Simulation summary

- dissociation of adsorbed Ru(acac)3 into adsorbed Ru(acac)2 and adsorbed acac on Ru(10-11), acac: acetylacetonate: harmonic transition-state theory on rev-vdW-DF2 (remark: this method missed its lab check on barriers) log10 kb (s⁻¹ per site, unit coverages) at 300 °C 1.1, reactive sticking coefficient at 300 °C (log10) 0.0
- single Au adatom on Si(100)-(2×1):Cl (1 Cl per Si dimer atom): rev-vdW-DF2 (remark: the same calculation in r2SCAN+rVV10 missed its lab check on metal adatoms; it lies within the top layers, so is no ordinary adatom) Ead, free-atom reference (negative for exothermic adsorption) -1.732 eV
- product complex of the gas-phase ligand exchange Ir(acac)(CO)2 + BCl3 → IrCl(CO)2 + BCl2OC(CH3)(CHC(CH3)(O)), singlet; acac: acetylacetonate: ωB97M-V//ωB97X-D3(BJ) (remark: not checked against measurements) relative enthalpy ΔH at 298 K (isolated reactants taken as zero) -135.1 kJ mol⁻¹
- Cu (111), bare, reaction HfCp(NMe2)3 → C11H22HfN3* + H* (by C-H scission; HfCp(NMe2)3 = (cyclopentadienyl)tris(dimethylamido)hafnium) at a full inhibitor layer of pyridine (bound by pyridine → C5H4N* + ½ H2; 4.7 per nm²), less one molecule per cell,, 1.48 nm² periodic slab, gas held at 10 Pa: transition-state theory on r2SCAN+rVV10 (remark: not checked against measurements; a product has no bond to the surface, and might desorb; assumes that the H is carried off; with estimated vibrations) log10 of the net turnover frequency in s⁻¹ at 150 °C, neglecting competing reactions -9.3, log10 of the net turnover frequency in s⁻¹ at 250 °C, neglecting competing reactions -8.1, log10 of the net turnover frequency in s⁻¹ at 350 °C, neglecting competing reactions -7.1
- cubic STO (Pm-3m, no. 221), Al dopant on a Ti site: HSE06 (remark: this charge state isn't settled) nearest-neighbor Al-O distance (charge state +1) 1.79 angstrom, Al off-site displacement, q = +1 0.25 angstrom, nearest-neighbor Al-O distance (charge state -1) 1.94 angstrom, Al off-site displacement, q = -1 0.00 angstrom
- gas-phase dissociation AlH3(py)⁺ → AlH2(py) + H⁺, py: pyridine: ωB97M-V//ωB97X-D3(BJ) (remark: not checked against measurements) reaction energy for dissociation at 0 K 8.51 eV
- a-HfO2 (6.7 OH nm⁻²) with coadsorbed MoF5* + F* from MoF6 (one surface O abstracted by Mo in the relaxed structure), reaction MoOF5* + H2 → MoHOF4* + HF, supercell area of 1.19 nm²: rev-vdW-DF2//r2SCAN+rVV10 (remark: not checked against measurements; one patch of a glass that a learned potential made; the precursor's own reaction is doubtful) energy of the adsorbed products relative to the separated reactants 0.89 eV, reaction energy including product desorption, relative to the separated reactants 1.47 eV, ΔE, separated reactants → separated products, annealed surface 1.31 eV, energy required to desorb the gaseous product 0.59 eV
- gaseous AlMe2(dmae), name: (2-dimethylaminoethoxo)dimethylaluminium: ωB97M-V without VV10//ωB97X-D3(BJ) (remark: not checked against measurements) rotationally averaged electronic polarisability in the static limit 16.2 Å^3
- underdense amorphous InGaZnO4 of density 5.24 g/cm³, Zn atom (bonded to 4 O; 3.31 Å from the defect) at interstitial H (charge -1; as a hydroxyl; nearest metals Zn at 2.3 Å, Zn at 2.6 Å, In at 2.9 Å, In at 3.0 Å and In at 3.3 Å): LAK on r2SCAN geometries (remark: such values missed their lab check; a learned potential made the glass; metals trap two of the electrons, and in HSE06 such forms are almost never as stable as charge +1) ⁶⁷Zn C_Q -10.2 MHz
- the gas-phase reaction SeH(OSiMe3) → Se + SiMe3(OH): CCSD(T)//PBE0-D3(BJ) (remark: not checked against measurements) 298 K reaction enthalpy 79.9 kJ mol⁻¹
- amorphous In-Ga-Zn-O (In:Ga:Zn = 1:4:1), Ga atom (bonded to 4 O; 2.67 Å from the defect) at interstitial H (charge -1; as H on metal; nearest metals Ga at 1.6 Å, Zn at 2.5 Å, Ga at 2.7 Å, In at 2.9 Å and In at 3.3 Å): r2SCAN (remark: such values missed their lab check; a learned potential made the glass; usually not the lowest form at this charge) nuclear quadrupole coupling constant C_Q of ⁷¹Ga 21.3 MHz, asymmetry parameter of the nuclear quadrupole interaction 0.14
- the gas-phase dissociative ionization e⁻ + Co(MeCp)2 → Co(MeCp) + MeCp⁺ + 2 e⁻: B2GP-PLYP-D3(BJ)//ωB97X-D3(BJ) (remark: not checked against measurements; a ground state's spin is unsure) thermodynamic energy threshold E_thr at 0 K 11.69 eV
- Er-substituted polar orthorhombic ZrO2 with Er on 6.25% of cation sites and 1.56% of the O sites vacant to compensate it, (001) layer biaxially strained by +2%, one Zr30Er2O63 quasirandom cell, no configurational averaging: r2SCAN+rVV10 crystal volume per cation-sublattice site 35.19 Å^3, mean polar displacement of the anions from their fluorite sites 0.248 angstrom, σ∥ (mean in-plane stress, tensile positive) 7.7 GPa
- O2 adsorbed on Si-terminated HfSi(210) (axes b < c < a): r2SCAN+rVV10//rev-vdW-DF2 (remark: the same calculation in rev-vdW-DF2 missed its lab check; some starts fell apart, so it may be short-lived) chemisorption or physisorption energy (negative if bound) -2.75 eV, ΔE_form (ref. H2O(g) and H2(g)) 2.22 eV
- low quartz (silicon dioxide), P dopant on an O site, charge state +1, total spin 1, approximate point group C1: PBEsol on HSE06 geometries (remark: such values missed their lab check; the ground state is unsure; not corrected for spin contamination; values under 150 MHz may be the supercell's) spin-spin contribution to the zero-field splitting D 8574 MHz, magnitude of the zero-field splitting parameter E (spin-spin contribution only) 146 MHz
- nitrided SiO2 on the (0001) and (000-1) faces of 4H-SiC, C atom (bonded to 1 C at 1.65 Å and 3 Si at 1.92 to 1.93 Å; bonded to the added C; 6.3 Å into the 4H-SiC from the interface at the Si face (0001) of 4H-SiC) at C on Si's site (charge 0; 5.8 Å into the 4H-SiC from the interface at the Si face (0001) of 4H-SiC) in a stack: PBEsol ΔSCF on HSE06 geometries (remark: atoms' shifts narrowly missed their lab check; one small model of the interface) defect-induced shift in the C 1s binding energy of the same atom 0.64 eV, contribution of initial-state effects to the carbon 1s XPS shift compared with the same atom without the defect 0.74 eV, ΔEB^final(C 1s), screening term only, vs. the same atom without the defect -0.10 eV